Calculations on rhombohedral Br5 Li1 Na4 [#166] with r2SCAN+rVV10 shifted to the HSE06 gap yield a direct absorption onset at α = 1 μm⁻¹ of 5.59 eV, a calculated absorption threshold measured from the band-gap energy of 0.01 eV, a direct absorption onset at α = 10 μm⁻¹ of 6.33 eV, a linear absorption coefficient (direct transitions, 589 nm) of 0.00 per μm and an ideal solar conversion efficiency of a 0.5 micron thick PV cell without phonon-assisted absorption of 0.0 %.

With r2SCAN meta-GGA, we obtain for Ca2Cu3InGa4 [P-4m2] an E_f of -0.35 eV per atom.

With r2SCAN+U shifted to the HSE06 gap, we obtain for hexagonal perovskite Ba₈CoNb₆O₂₄ an ordinary index n_o at 589 nm (E ⊥ c) of 2.25 and a n (E ∥ c, λ = 589 nm) of 2.17.

With r2SCAN+rVV10, we obtain for TaVSe3 [C2/m] a density-of-states mass m_d* for holes of 4.2 m_0, an effective valence band density of states (300 K) of 2.2e+20 cm^-3 and a separation of the two highest valence bands in the VBM spin channel of 0.08 eV.